{"compound": "t-phase HfO2 (P42/nmc) with 18.8% Sb (cation-site basis) and 4.69% compensating O vacancies (O-site basis)", "system": "stress-free, one quasi-random Hf26Sb6O61 cell", "method": "r²SCAN", "remark": "the same calculation in r2SCAN+rVV10 missed its lab check; the tetragonal cell is distorted, and is tetragonal only on average", "ΔE vs. Pca2_1 [meV per formula unit]": -11.4}
{"compound": "AlHf", "space_group": "Cmcm, No. 63", "system": "V_Hf-V_Al divacancy", "method": "RPBE", "remark": "the same calculation in r2SCAN missed its lab check on diffusion in compounds", "effective defect formation energy in the stoichiometric compound at 300 °C [eV]": 4.14}
{"compound": "amorphous form of Ga2O3", "system": "O atom (neighbours Ga at 1.83 Å (which has 4 O), Ga at 1.88 Å (4 O), Ga at 2.01 Å (5 O)), defect-free, quenched sample 4", "method": "HSE06 ΔSCF on r²SCAN geometries", "remark": "not checked against measurements; a learned potential made the glass", "ΔEB(O 1s) with respect to the pristine-film O average [eV]": 0.38}
{"compound": "thermal atomic layer deposition of Ru on Ru(0001) from Ru(dmbd)(CO)3 and H2, with the metal precursor dosed first", "system": "doses: 10 Pa for 2 s then 100 Pa for 10 s, with 5 s purges, dmbd: 2,3-dimethylbutadiene", "method": "a mean-field microkinetic model on optB88-vdW//rev-vdW-DF2 (worse than guessing on published processes)", "remark": "this model missed its lab check; the model has no sink for the precursor's carbon, so any that stays limits growth; self-limited growth, with solid C favoured", "net Ru atom uptake per ALD cycle at 200 °C [atoms/nm²]": 0.51, "net Ru atom uptake per ALD cycle at 300 °C [atoms/nm²]": 1.9, "net Ru atom uptake per ALD cycle at 400 °C [atoms/nm²]": 2.4}
{"compound": "GaAs (space group F-43m) doped with Si to 1.4×10²¹ cm⁻³ (6.25% substitution of As)", "system": "periodic array of neutral dopants, at the undoped r2SCAN lattice, no spin-orbit coupling", "method": "HSE06 on r²SCAN geometries", "remark": "not checked against measurements", "distance of EF below the VB edge [eV]": 0.332, "conduction band edge energy measured from the Fermi level [eV]": 1.629}
{"compound": "Si0.5Ge0.5(100)-2×1 with one H saturating the dangling bond of each dimer atom", "system": "etch step (*Ge)(*GeH)(*Si)Si(OH) + H2O(g) + H2O(g) → (*GeH)(*Si)Si(OH)2 + *GeH + H2O(g) (H2O breaking the Si-Ge back bond, with a second H2O as the proton's relay), at the Si that starts bonded to O at 1.66, Si at 2.36, Ge at 2.40 and Ge at 2.47 Å, whose 2.40 Å bond breaks, 1.22 nm² cell", "method": "transition-state theory on r²SCAN+rVV10", "remark": "this method missed its lab check on barriers; one random arrangement of the alloy", "common logarithm of the rate coefficient in s⁻¹ for crossing the barrier from the adsorbed state at 25 °C": -12.3, "common logarithm of the rate coefficient in s⁻¹ for crossing the barrier from the adsorbed state at 250 °C": -2.5, "common logarithm of the rate coefficient in s⁻¹ for crossing the barrier from the adsorbed state at 600 °C": 2.7}
{"compound": "Si(100)-(2×1), with one NH2 and one H on each dimer, and every NH2 on the same side of the row", "system": "Hf atom (in Cl3Hf; bonded to 3 Cl, and to 2 N of the surface) of the adsorbed product of the step N-H* + HfCl4 → N-HfCl3* + HCl, coverage 0.85 per nm²", "method": "r²SCAN ΔSCF on r²SCAN+rVV10 geometries", "remark": "its lab check passed, but had no case like this; its calibration, in a metal, may not carry over; the product may have lower forms; less sure, as electrons probably drifted into a level that the hole pulls down; less sure for a transition metal in a compound", "Hf 4f7/2 core-electron binding energy (CEBE) from the adsorbate-free substrate's vacuum level on a scale anchored to one measured line [eV]": 20.77}
{"compound": "pristine iridium (111) substrate", "system": "C atom (bonded to 3 H and C) of intact adsorbed EtSH, coverage 0.98 per nm²", "method": "r²SCAN on r²SCAN+rVV10 geometries", "atoms-in-molecules (AIM) charge on C in the ground state [e]": 0.01, "C Bader charge (core-hole state, incl. hole charge) [e]": -1.12, "Bader electrons gained by the adsorbate upon core-hole creation (overestimates the charge transfer)": 0.39}
{"compound": "Co substituting for Ni at the Σ3 (111)[1-10] symmetric tilt grain boundary in NiAl with the CsCl structure", "system": "substituting for Ni 2.6 Å from the boundary plane, one solute atom per 0.57 nm²", "method": "r²SCAN", "remark": "not checked against measurements", "solute segregation energy, referenced to a substitutional site in bulk NiAl (negative values favour segregation) [eV]": -0.06}
{"compound": "baddeleyite-type hafnium oxide", "system": "complex of an interstitial N atom and an interstitial H atom (N(i)–H(i)), net spin 0 μB at charge +2 and 1 μB at charge +1, in a metastable form at charge +1", "method": "HISS", "remark": "one charge is never the lowest (negative U); from an extrapolated curve; such barriers missed their lab check, and real ones can be far lower", "classical thermal barrier for electron capture from the 1D configuration-coordinate model, starting charge state +2 [eV]": 0.01, "nonradiative electron capture barrier in the Marcus approximation, charge state +2 before capture [eV]": 0.02}
{"compound": "gas-phase reaction Al(CH3)2F → Al(CH3)2 + F", "method": "ωB97M(2)//PBE0-D3(BJ)", "remark": "not checked against measurements", "298 K enthalpy of reaction [kJ/mol]": 668.8}
{"compound": "alpha-Al2O3", "space_group": "R-3c", "system": "C on O's site next to a vacancy of O, charge -1, spin 1/2, about C1 symmetry, nucleus: Al with 5 O at 1.89 to 2.08 Å and 1 C at 1.91 Å, 5.68 Å from the atom with the most spin", "method": "PBEsol on HSE06 geometries", "remark": "the isotropic part lacks core polarization", "²⁷Al Fermi contact coupling A_iso [MHz]": 116, "b(²⁷Al) = (A∥ − A_iso)/2 [MHz]": 5.52}
{"compound": "surface formed by adsorbing HCl on bare InP(110) at an areal density of 8.2 nm⁻²", "system": "1.47 nm² cell", "method": "r²SCAN+rVV10", "remark": "a rebuilt layer, which a real surface needn't reach", "mean net atomic charge (Bader) of added Cl with 1 In neighbors [e]": -0.61, "d_Cl-In (avg.), added Cl bound to 1 In [Å]": 2.365}
{"compound": "an adatom of Cl on free-standing monolayer 1T-ZrSe2", "method": "rev-vdW-DF2", "remark": "depends on the cell's size; not checked against measurements", "binding energy of the free neutral atom to the sheet (positive if bound) [eV]": 1.79}
{"compound": "amorphous oxide with a metal composition of In:Ga:Zn = 1:3:2", "system": "O atom (bonded to 3 Ga; 3.74 Å from the defect) at interstitial H (charge -1; as a hydroxyl; nearest metals Ga at 2.4 Å, Zn at 2.6 Å, In at 3.0 Å, Ga at 3.1 Å and Zn at 3.3 Å)", "method": "HSE06 on r²SCAN geometries", "remark": "such values missed their lab check; a learned potential made the glass; metals trap two of the electrons, and in HSE06 such forms are almost never as stable as charge +1; includes a lasting rearrangement of the glass", "electric quadrupole coupling constant C_Q of the O-17 nucleus [MHz]": 5.58}
{"compound": "rhodium aluminide (RhAl)", "space_group": "Pm-3m, No. 221", "system": "isolated 1.04 nm thick (100) slab, 7 atomic layers, both faces Al-terminated", "method": "RPBE on rescaled r²SCAN geometries", "remark": "the relaxation wasn't fully converged; functionals differ widely on its moments", "Fermi-level DOS per atom [states/(eV atom)]": 0.737}
{"compound": "dissociative (e,2e) reaction of gas-phase PClBr2 leading to neutral PBr2 and the Cl⁺ ion", "method": "r²SCAN-D4//ωB97X-D3(BJ)", "remark": "not checked against measurements", "reaction threshold energy from thermochemistry at 0 K [eV]": 16.20}
{"compound": "Mg on the Al site at the 180° domain boundary on the (11-20) plane in wurtzite AlN", "system": "the armchair inversion boundary, charge -1, one defect per 107 Å² of wall", "method": "r²SCAN+rVV10", "min. Mg bond length (most stable DW site) [Å]": 2.02, "Mg Bader charge at the energetically favored wall site [e]": 1.69, "shortest bond length of Mg in the energetically favoured domain [Å]": 2.02, "q_Bader(Mg) in the preferred domain [e]": 1.69}
{"compound": "Hf0.5Zr0.5O2:Ca (Pca2₁, 6.25% cation-site substitution, 3.12% of O sites vacant for charge balance)", "system": "(111) film at 0% biaxial strain, one quasi-random Hf15Zr15Ca2O62 cell", "method": "GGA-PBEsol", "remark": "not checked against measurements", "cell parameter a [Å]": 5.243, "lattice constant b [Å]": 5.042, "unit-cell parameter c [Å]": 5.101}
{"compound": "gas-phase dissociative electron attachment e⁻ + LaCl2(OMe) → LaCl2 + OCH3⁻", "method": "B2GP-PLYP-D3(BJ)//ωB97X-D3(BJ)", "remark": "not checked against measurements", "reaction threshold energy from thermochemistry at 0 K [eV]": 3.45}
{"compound": "trisilylamine adsorbed on fluorinated monoclinic ZrO2(-111), with 18.0 F per nm²", "system": "coverage 0.75 per nm², intact", "method": "r²SCAN+rVV10", "remark": "the surface is metastable, as it has a lower form; a bond of the surface opens", "deformation energy of the substrate [eV]": 0.23, "E_def(adsorbate) [eV]": 0.11, "interaction term of the adsorption energy, with adsorbate and surface in their deformed geometries [eV]": -0.98, "Ec^nl contribution to E_ads [eV]": -0.38}
{"compound": "single N atom inserted into amorphous Ru50Ta50", "system": "mean over cells, at the most stable site", "method": "r²SCAN", "remark": "a learned potential made the glass", "distance from N to the nearest host atom [Å]": 2.05, "coordination number of N": 5.3}
{"compound": "beta-silicon nitride", "system": "complex of a N vacancy and a Ti atom occupying a Si lattice site (V(N)–Ti(Si)), charge -2, spin 1/2, on the N site with 3 Si at a mean 1.74 Å, about Cs symmetry, nucleus: Si with 3 N at 1.78 to 1.81 Å, 2.57 Å from the atom with the most spin, mean of 2 alike", "method": "PBEsol on HSE06 geometries", "spin density integrated over the atom's Voronoi cell [electrons]": 0.042}
{"compound": "Pca2_1 Hf0.5Zr0.5O2 (001) slab in vacuum (6 cation layers)", "system": "polar axis c, Hf and Zr in alternate planes, with 1 × (O added as a peroxide) on each face per 26 Å² cell, faces named by its polarization as cut", "method": "r²SCAN+rVV10", "remark": "not checked against measurements; the film left that phase as it relaxed, and what it became depends on the search", "surface excess energy per unit area relative to the parent crystal and gaseous O2 at 0 K, averaged over both sides [J/m²]": 1.795, "ΔE vs. bulk m-phase (P21/c) and free O2 at 0 K [meV per cation]": 533.0, "electron potential energy in vacuum outside the positive polar surface minus that outside the negative one [eV]": 0.00}
{"compound": "gas-phase reaction Hf(CH3O)3Cp + cyclo[CH2SiH2CH2SiH2] → Hf(CH2SiH2CH2SiH2OCH3)(CH3O)2Cp", "system": "second reactant: a molecular model of a carbosilane ring of two Si; surface modeled: a low-k organosilicate", "method": "ωB97X-D3(BJ)", "distance between the Hf and O atoms of the reacting bond in the first reactant [Å]": 1.94, "Mayer bond order of the reacting Hf-O bond in the first reactant": 1.02, "Hirshfeld atomic charge on hafnium in reactant 1 [e]": 0.73, "internuclear distance of the reacting Si–C bond in the second reactant [Å]": 1.89, "Mayer bond index for the Si-C bond that reacts in the second reactant": 1.03, "Hirshfeld charge of the reacting Si atom in the second reactant [e]": 0.34}
{"compound": "amorphous SiO2 with 4.1 OH per 100 Å² of surface", "system": "reaction O-H* + Mo(C6H6)2 → O-Mo(C6H6)(C6H6·H)* at a full inhibitor layer of (dimethylamino)trimethylsilane (bound by SiMe3(NMe2) + H* → SiC3H9* + C2H7N; 2.8 per nm²), 1.45 nm² cell", "method": "ωB97M-V//r²SCAN+rVV10", "remark": "not checked against measurements; a spectator ligand has slipped on or left its metal; one patch of a glass that a learned potential made; the slab has a lower form", "barrier height measured from the adsorbed state [eV]": 3.65}
{"compound": "Ti2CN", "space_group": "I41/amd", "system": "Ru migration by the interstitial mechanism, an ordered alloy", "method": "RPBE on r²SCAN geometries", "remark": "not checked against measurements", "energy barrier for migration parallel to [100] [eV]": 0.72, "barrier to long-range 3D migration [eV]": 0.97, "dissolution energy of Ru at the rate-limiting saddle point (reference: bulk ruthenium) [eV]": 9.07}
{"compound": "amorphous InGaZnO4 quenched at 3 K/ps", "system": "Zn atom (neighbours O at 1.91, 2.00 and 2.03 Å; nearest metal Zn at 2.90 Å; 2.0 Å from the defect) at an O vacancy (charge +1; the missing O was bonded to 2 Ga and 2 Zn; nearest metals Ga at 1.8 Å, Zn at 2.0 Å, Zn at 2.3 Å, Ga at 2.4 Å and Ga at 3.6 Å)", "method": "r²SCAN", "remark": "a learned potential made the glass; this form is never the stable one in HSE06", "integrated s spin density within the atom's PAW sphere [electrons]": 0.018, "on-site p spin magnetisation within the PAW radius [electrons]": 0.028, "d spin density integrated over the atom's PAW sphere [electrons]": 0.018}
{"compound": "Ta2N", "space_group": "P-31m", "system": "Al migration by the vacancy mechanism, on Ta's site, paired with a vacancy of Ta", "method": "RPBE on r²SCAN geometries", "remark": "not checked against measurements", "impurity–vacancy binding energy (positive if attractive) [eV]": 0.09}
{"compound": "ZrO2 (polar orthorhombic, No. 29) doped with Lu and Ta on 12.5% and 12.5% of the cation sites respectively", "system": "stress-free, one quasi-random Zr24Lu4Ta4O64 cell, single domain, axis 1 the long one and 3 along the polarization as counted from fluorite", "method": "r²SCAN+rVV10", "e33^clamped-ion [C/m2]": 0.65, "internal-strain part of the piezoelectric stress constant e33 [C/m2]": -2.32, "elastic stiffness coefficient C33, clamped-ion contribution [GPa]": 425}
{"compound": "the gas-phase dissociative electron attachment e⁻ + RuF2Cl2 → RuF2Cl⁻ + Cl", "method": "r²SCAN-D4//ωB97X-D3(BJ)", "remark": "not checked against measurements; a ground state's spin is unsure", "reaction threshold energy from thermochemistry at 0 K [eV]": -0.33}
{"compound": "Nb4BaO6", "space_group": "P4/mmm, No. 123", "system": "r2SCAN structure", "method": "GGA-PBEsol", "ρλ along the a axis at constant λ [×10⁻¹⁶ Ω m²]": 19.8, "c-axis ρ₀λ figure of merit in the constant-mean-free-path approximation [×10⁻¹⁶ Ω m²]": 24.2, "ρ0λ from the directionally averaged conductivity in the constant-mean-free-path approximation [×10⁻¹⁶ Ω m²]": 21.1}